First-principles data

## hexagonal Zr₄O₂SbS (P6̄m2), on the lattice of Zr4C2SbS
vdW-DF results
computed band-gap energy: 0.00 eV

## orthorhombic HfSiC₂ (Pmc2₁)
RPA@r2SCAN results
ΔE_f: -0.21 eV/atom

## trigonal In₃AlGa₂N₃Sb₃ (P31m)
PET-MAD-S 1.6 (machine-learned potential) results
single-crystal elastic constant C44: 29.14 GPa
ν (Hill average): 0.307
aggregate compressional wave velocity V_P: 4.363 km/s
transverse sound velocity v_t of the polycrystalline aggregate: 2.300 km/s
elastic Debye temperature θ_D: 274.8 K

## Kr (P63/mmc)
HSE06+D3 results
threshold energy for strong absorption (10 per micrometer): 9.239 eV
power reflection coefficient at 589 nm: 2.225 %
refractive index at 589 nm: 1.351
extinction coefficient κ (λ = 589 nm): 0.000
refractive index at 193 nm: 1.427
extinction coefficient κ (λ = 193 nm): 0.000
expt.: Kr (solid, Fm-3m): refractive index 1.346 (at 546.1 nm, solid at the triple point)